We ran r2SCAN+rVV10 on the reaction Si-O + H2O → Si-OH + H-O of one molecule with one Si-O bond in amorphous SiO2 (at one 1.63 Å bond picked for a low transition state, with the attacked Si bonded to 4 O, and the leaving O to 2 Si at an angle of 117° to the bond, in the product) (remark: a learned potential made the glass; the attacked bond doesn't fully break) and found that its internuclear distance r between the attacked silicon and the leaving oxygen is 2.02 Å, its internuclear distance r between the attacked silicon and the oxygen of the attacking molecule is 1.65 Å, its distance between the attacking molecule's oxygen and the transferring hydrogen is 2.14 Å and its O···H distance (leaving atom to transferred atom) is 0.98 Å. When F-atom loss on electron ionization of gaseous TiF₃(OH) (products: TiF₂(OH)⁺ + F + 2 e⁻) is calculated with B2GP-PLYP-D3(BJ)//ωB97X-D3(BJ) (remark: not checked against measurements), the thermodynamic energy threshold E_thr at 0 K is 14.31 eV.